Within PBEsol on HSE06 geometries, a F–vacancy defect pair (F<sub>O</sub>–V<sub>In</sub>) in bixbyite diindium trioxide (charge -1, spin 1/2, on the In site with 6 O at a mean 2.19 Å, about C1 symmetry, nucleus: In with 6 O at 2.05 to 2.28 Å, 2.28 Å from the atom with the most spin) (remark: this charge is never the stable one; the sign means little, as η is near 1) is found to have an indium-115 quadrupole coupling constant eQV_zz/h of -175 MHz.